Computed values

Compound; Case; Functional; Ge-F distance at the transition state (a bond that the reaction forms) [Å]; Ge-H distance at the transition state (a bond that the reaction forms) [Å]; Scissile F–H bond length in the transition structure [Å]; Scissile Ge–Ge bond length in the transition-state geometry [Å]
Ge(100)-2×1 with the dangling bond of every dimer atom saturated by one H; etch step (*Ge)2(*GeH)GeBr + HF(g) → (*Ge)2GeBrF + *GeH2 (HF breaking the Ge-Ge dimer bond), 1.28 nm² cell; r2SCAN+rVV10; 2.21; 2.00; 1.02; 3.31